| formula | method | remark | transition-state energy relative to the adsorbed reactant [eV] |
|---|---|---|---|
| elementary step SiCl(CH₃)₂* + * → SiClCH₃* + CH₃* on Ru(0001) | rev-vdW-DF2 | this method missed its lab check | 0.26 |
| CCCC* → CCC* + C* on Al-terminated γ-TiAl(110) | r2SCAN+rVV10//rev-vdW-DF2 | the same calculation in rev-vdW-DF2 missed its lab check; the surface itself rearranges; the slab's lower magnetic state isn't used | 1.04 |